According to r2SCAN on r2SCAN+rVV10 geometries, a surface Mo atom (bonded to H and 10 Mo; level with the adsorbate-free surface's top heavy atom; one of 4 alike) beside the adsorbed product of the step SiH3* → SiH2* + H* (earlier: SiH4 dissociates at its bond to H) on clean Mo(110) (areal coverage of 0.89 per square nanometer) (remark: the product may have lower forms) has a Bader charge of Mo (ground state) of 0.08 e, a Bader charge of Mo (with the core hole, counting its charge) of -0.36 e and a range of the initial-state Mo 3d5/2 shifts over the like atoms (highest less lowest) of 0.06 eV.